Calculated properties

Within PET-OMat-S (machine-learned potential), Mn₃CdTe₄ [P4̄3m] (remark: not the ground state) is found to have a polycrystalline shear modulus in the Voigt-Reuss-Hill approximation of 12.31 GPa, a Young's modulus (Voigt–Reuss–Hill average) of 33.23 GPa, a largest normal-mode wavenumber at the simulation cell's Brillouin-zone center of 182.7 cm^-1, an alloy formation enthalpy from the F4̄3m parent compounds CdTe and MnTe of -16.59 meV/atom, a Voigt-Reuss-Hill Poisson ratio ν_VRH of 0.350 and a longitudinal sound velocity vl (polycrystalline) of 3.294 km s⁻¹.

WNb5 [C2/m] (on the lattice of WMo5) was studied in PET-OMat-S (machine-learned potential), where its lowest ω_opt(Γ) (< 0 if imaginary) equals 145.6 cm^-1.